With MACE-MPA-0 (machine-learned potential), we obtain for orthorhombic ordered In₀.₅Al₀.₅Sb [Pmmn] (remark: without LO-TO splitting) a highest phonon wavenumber at q = 0 (without LO–TO splitting) of 193 1/cm. With PBEsol, we obtain for Sr4Sc4In3Ga [I4mm] (-2% uniaxial strain along [110]) a min. optical phonon freq. at Γ (imag. as negative) of 60.78 1/cm.